DFT results

HSE06 hybrid DFT predicts that Al5Nb3O12 in #194 has a calculated band-gap energy of 1.97 eV.
HSE06 hybrid DFT predicts that Bi6O6TeBr4 in Amm2 has a heat of formation of -1.00 eV per atom.
r2SCAN meta-GGA predicts that Cs4NiPdSbP3 in Amm2 has a bulk modulus B0 of 19 GPa.
HSE06 hybrid DFT predicts that Mg3InP3 in #160 has a cell volume per atom of 23.0 A^3/atom.
r2SCAN's bands fitted to HSE06's (with spin-orbit coupling) gives half-Heusler ZrCoBi (temperature: 900, bands: hse06, carriers: holes, doping: 19) an input bandgap (HSE06+SOC) of 1.24 eV.
r2SCAN+rVV10 gives Ca4(O2)F6 in C2/m a heat of formation of -3.77 eV per atom.
r2SCAN with the coupling to phonons predicts that LaY2Mg in #166 (spin-orbit: if heavy) has a r2SCAN electronic specific heat coefficient γ, including any spin-orbit correction of 14.63 mJ/(mol K²).
r2SCAN meta-GGA predicts that Na3AuB3H3 in #204 has a minimum plasma energy over polarizations of 1.67 eV, a ratio of the second-largest to the largest principal plasma energy of 1, a solar absorptance αs (flat surface) of 63 %, a luminous transmittance in daylight (200 nm film) of 3 %, a negative of the ratio of the real to the imaginary part of the permittivity at 555 nm of 0.45 and a power reflection coefficient at 555 nm of 31 %.
r2SCAN meta-GGA predicts that BaMo4O8 in #2 has a cell volume per atom of 14.4 A^3/atom.
r2SCAN+rVV10 predicts that Ga2PSe in P-3m1 has a modulus of rigidity (G) of 27 GPa and an elastic modulus of 68 GPa.
G₀W₀@r2SCAN predicts that PtHg4 in Im-3m has a G0W0 electron lifetime at 2 eV of 8.1 fs, a G0W0 electron inelastic scattering length at 2 eV of 10.0 nm, a G0W0 electron inelastic scattering length at 5 eV of 3.1 nm, a hot-hole lifetime at 2 eV (G0W0) of 13.7 fs and an inelastic mean free path (IMFP) of 2 eV holes from G₀W₀ of 10.2 nm.
HSE06 hybrid DFT gives KNiF5 in #4 a calculated band-gap energy of 3.39 eV.
Boltzmann equation in the hybrid HSE06, with Cr's mass set to 27 gives Cr2SiO5 in I41/amd (temperature: 600, mass of: Cr, mass: 27.0) a phonon ⟨Γ/ω⟩ at 600 K (HSE06, BTE, modified mass for one element) of 1.84 %, a relative coherence contribution to the lattice thermal conductivity at 600 K (BTE, HSE06, mass of one element modified) of 7.42 %, a 4ph share of the total scattering rate of heat-carrying phonons at 600 K (HSE06 phonon BTE, mass substitution on one element) of 9.9 % and a κL-weighted median phonon MFP at 600 K (HSE06 BTE, one element's atomic mass modified) of 21.4 nm.
TASK gives ZnO an excess of the minimum direct energy gap over Eg (DFT, TASK functional) of 0.00 eV.
r2SCAN+U gives NiGeO3 in #12 a bulk modulus B0 of 153 GPa.
r2SCAN meta-GGA predicts that KAsP2O7 in #2 has a heat of formation of -2.12 eV per atom.
r2SCAN meta-GGA gives WRe2C in P-6m2 a calculated band-gap energy of 0.00 eV.
DFT (PBEsol) predicts that a (01-13) slab of Ti4TaB4N3 in #164 has a specific surface energy of 2.31 J m-2.
r2SCAN meta-GGA gives Rb3KPt3Si12P8 in #223 a net magnetic moment μ of 0.00 μ_B/atom.
vdW-DF-cx, for its lowest face gives 1T-RhTe2 a surface energy γ of 0.45 J m-2 and a work function of 5.07 eV.
r2SCAN, static, by perturbation theory predicts that Cs4Te3SeS2 in P1 has a maximum static SHG coefficient for parallel polarizations of 390.87 pm/V and a powder average of the second-order non-linear coefficient d at zero frequency of 188.23 pm/V.
r2SCAN meta-GGA gives Pd6ZrO8 in Fm-3m a heat of formation of -1.17 eV per atom.
r2SCAN meta-GGA gives W4Re3CN2 in #187 a heat of formation of -0.20 eV per atom.
r2SCAN+rVV10 predicts that a (112) slab of Cs3KSe4 in #71 has a specific surface energy of 0.24 J m-2.